Calculated properties

According to r2SCAN meta-GGA, Rh at the [1-10] Σ19 (116) symmetric tilt grain boundary in bcc Mo (one solute atom per 0.61 nm²) (remark: not checked against measurements) has a ΔE_seg,FS from substitutional bulk Mo, minimum-energy site on either fracture surface, negative if bound of -1.79 eV.